formula	case	theory	remark	result
amorphous In-Ga oxide (In:Ga = 1:2)	O atom (bonded to 1 In and 2 Ga; 2.32 Å from the defect) at interstitial H (charge -1; as a hydroxyl; nearest metals Ga at 2.4 Å, Ga at 2.6 Å, In at 2.6 Å, Ga at 2.7 Å and In at 3.0 Å)	LAK on r2SCAN geometries	such values missed their lab check; a learned potential made the glass; metals trap two of the electrons, and in HSE06 such forms are almost never as stable as charge +1	¹⁷O quadrupolar coupling constant C_Q 4.77 MHz
amorphous In-Ga oxide (In:Ga = 1:5)	Ga atom (bonded to 5 O; 3.46 Å from the defect) at interstitial H (charge -1; as H on metal; nearest metals Ga at 1.5 Å, Ga at 2.7 Å, Ga at 2.8 Å, Ga at 2.9 Å and Ga at 3.1 Å)	DFT-r2SCAN	such values missed their lab check; a learned potential made the glass; usually not the lowest form at this charge	C_Q (e²qQ/h) of ⁷¹Ga -18.5 MHz; ηQ 0.76
the reaction HCHO* → CH2* + O* on Mo(110) precovered with 1.1 PhMe per nm²	1.75 nm² cell	optB88-vdW//rev-vdW-DF2	not checked against measurements	reaction energy relative to isolated adsorbed species, without coadsorbate interactions -1.55 eV
initially clean asymmetric-dimer Si(100)-p(2×2) with Cl added to a coverage of 10.2 × 10¹⁴ atoms/cm²	recoil ejection of Si from the surface, kick along the outward normal to the Si atom and not to its ligands, which has 1 Si-Si and 3 Si-Cl bonds to the surface or its ligands and lies 1.03 Å below the highest atom, 1.18 nm² cell at 0 K, one trajectory after a recoil of 4.316 eV, the departing fragment being the kicked atoms with any ligands that hung on them, less any that have broken away	r2SCAN molecular dynamics	-	maximum decelerating force on the outgoing fragment 1.13 eV/Å; Δz of the departing fragment at the maximum restoring force 0.09 Å
amorphous Ga-Zn-O with Ga:Zn = 2:1	O atom (bonded to 2 Ga and 2 Zn; 2.38 Å from the defect) at an O vacancy holding two H (charge +2; as one H on metal and a hydroxyl; the missing O was bonded to 2 Ga and 2 Zn; nearest metals Ga at 1.7 Å, Ga at 2.3 Å, Zn at 2.4 Å, Zn at 2.5 Å and Ga at 3.5 Å)	DFT-r2SCAN	not checked against measurements; a learned potential made the glass; without the cell's charged background, about 0.2 eV higher per unit of positive charge; with the core hole its sign may differ	ΔEB(O 1s, initial state) with respect to the pristine-film O average -0.05 eV; change in the atom's initial-state O 1s binding energy on introducing the defect 0.54 eV
elementary step NH3* → NH2* + H* on O-covered Ir(111) with 9.7 preadsorbed O atoms per nm²	supercell area of 1.03 nm²	RPBE//rev-vdW-DF2	the layer rearranges into a higher form than its reference, and a lower one may exist; the barrier may be too high, as the path starts above the reactants' lowest state; the search may have missed a lower arrangement of the layer	activation barrier relative to the adsorbed reactant 1.97 eV; reverse barrier height, Eb,rev, from products at infinite separation on the surface 0.30 eV
InP (F-43m) with B replacing 1.56% of the In atoms (3.1×10²⁰ cm⁻³)	periodically repeated neutral impurity, at the pure host's r2SCAN+rVV10 lattice constants, SOC not included	TASK on r2SCAN geometries	not checked against measurements	ΔEV on doping (host-core aligned) 0.001 eV; retained spectral weight at the valence band maximum (VBM) 98 %; B contribution to the valence band maximum 0.1 %; change in CBM energy due to doping, with the host atom cores as reference -0.137 eV; conduction-band-edge spectral weight after doping 83 %; B character of the CBM 2.9 %
substitutional C on an O site with added F near the amorphous Al2O3/amorphous InGaZnO4 interface	depth in a-InGaZnO4 = 1.2 Å, relative to interface 1	DFT-HSE06	one site in one model; one charge is only metastable; the glass itself may hold the carrier; a nearby site is lower; a lower state of another sort isn't counted; includes a wider rearrangement of the stack; its depth differs with its charge; this method missed its lab check	ε(+3/-1) − E_VBM, a-InGaZnO4 3.16 eV